Task: estimate the r²SCAN result for Mg2Rh5ZnAs2 [P4/mbm].
Answer: resistivity times mean free path along worst axis 43.6 ×10⁻¹⁶ Ω m²